formula; space group; system; functional; remark; energy relative to the ferromagnetic start [meV per Fe atom]
orthorhombic Pb2FeNbO6; Pmm2, orthorhombic; spins alternating (010) planes; PBEsol+U; doubtful: it includes the strain energy of another functional's geometry; -73.90
rhombohedral FeB2N3; R32, rhombohedral; no spin; LDA; doubtful: it includes the strain energy of another functional's geometry; 7.32
hexagonal iron germanide; P6/mmm, hexagonal; no spin; WC; doubtful: it includes the strain energy of another functional's geometry; 186.7
SbFeO3; R3c; spins alternating (0001) planes; PW91; doubtful: it includes the strain energy of another functional's geometry; -566.0
orthorhombic Fe4GaAlB4; Cmmm, orthorhombic; spins alternating (001) planes; PBEsol; doubtful: it includes the strain energy of another functional's geometry; 39.90
rhombohedral iron palladium (FePd); R-3m, rhombohedral; no spin; r2SCAN; doubtful: it includes the strain energy of another functional's geometry; 1491
hexagonal Fe3Sn; P63/mmc, hexagonal; no spin; r2SCAN; doubtful: it includes the strain energy of another functional's geometry; 1031
hexagonal Fe2AsBr; P-6m2, hexagonal; no spin; LDA; doubtful: it includes the strain energy of another functional's geometry; 84.46
tetragonal MgFe3Se4; P-4m2, tetragonal; spins alternating (110) planes; PW91; doubtful: it includes the strain energy of another functional's geometry; -174.0
orthorhombic FePd2Pt; Fmmm, orthorhombic; spins alternating (010) planes; r2SCAN; doubtful: it includes the strain energy of another functional's geometry; 147.2
SrFeCO2; P4/mmm; spins alternating (001) planes; MS2; doubtful: it includes the strain energy of another functional's geometry; -6.32
cubic perovskite strontium ferrate(IV); Pm-3m, cubic; no spin; r2SCAN; doubtful: it includes the strain energy of another functional's geometry; 1749
rhombohedral W2Fe4ZnSn; R-3m, rhombohedral; no spin; PW91; doubtful: it includes the strain energy of another functional's geometry; 72.94
rhombohedral ScBiFe2O6; R3, rhombohedral; spins alternating (0001) planes; r2SCAN+rVV10; doubtful: it includes the strain energy of another functional's geometry; -305.0
SnFeGe; Ima2; spins alternating (110) planes; PBE; doubtful: it includes the strain energy of another functional's geometry; 123.3
cubic iron (Fe); Im-3m, cubic; no spin; LDA; doubtful; 245.4
cubic iron thioindate (FeIn2S4); Fd-3m, cubic; spins alternating (001) planes; LDA; doubtful: it includes the strain energy of another functional's geometry; 18.38
cubic LaFe2; Fd-3m, cubic; no spin; r2SCAN; doubtful: it includes the strain energy of another functional's geometry; 729.7
LaFe3Si2; P6/mmm; no spin; PW91; doubtful: it includes the strain energy of another functional's geometry; 103.3
siderite (ferrous carbonate); -; no spin; LDA+U; doubtful: it includes the strain energy of another functional's geometry; 507.5
LiFePO4; I-4; no spin; PBE; -; 2570
C14 ScFe2; P63/mmc, hexagonal; no spin; WC; doubtful: it includes the strain energy of another functional's geometry; 80.79
BaFe2P2I2; Immm; no spin; PBE; doubtful: it includes the strain energy of another functional's geometry; 193.7
rhombohedral LuFe2O4; R-3m, rhombohedral; spins alternating (10-10) planes; r2SCAN; doubtful: it includes the strain energy of another functional's geometry; -47.34
CaFeSi2O6; C2/c; spins alternating (001) planes; r2SCAN; doubtful: it includes the strain energy of another functional's geometry; 0.20
orthorhombic diiron carbide (Fe2C); Pnnm, orthorhombic; no spin; WC; doubtful: it includes the strain energy of another functional's geometry; 132.1